Calculated properties

According to DFT (PBE), SnGeSi6O16 (space group C2/m) has a hole mass (harmonic mean over directions) of 1.341 m_e and an energy of mixing from GeSi3O8 and SnSi3O8 in the P2/m structure of 5.704 meV/atom. At the vdW-DF-cx level, La5Y3O8H8 (space group P-4m2) shows a hole mass (harmonic mean over directions) of 0.839 m_e. At the DFT (PBE) level, AlSc4N5 (space group #71) (remark: doubtful: the gap is so narrow that the bands may be inverted) shows a hole mass (harmonic mean over directions) of 0.325 m_e. At the LDA+U level, MnCdCl4 (space group #12) (remark: doubtful) shows a hole mass (harmonic mean over directions) of 1.323 m_e. According to r2SCAN+rVV10, MoWS2Se2 (space group #6) has a hole mass (harmonic mean over directions) of 0.793 m_e. At the DFT-LDA level, Mo4S3Te2Se3 (space group #6) shows a hole mass (harmonic mean over directions) of 1.154 m_e. At the PBE+D3(BJ) level, an ultrathin sheet of Bi2Sb2S3Te2Se (space group #8) (2 layers) (remark: doubtful) shows a hole mass (harmonic mean over directions) of 0.532 m_e. According to r2SCAN+rVV10, a sheet of InS (space group P63/mmc) (1 layer) has a hole mass (harmonic mean over directions) of 4.036 m_e.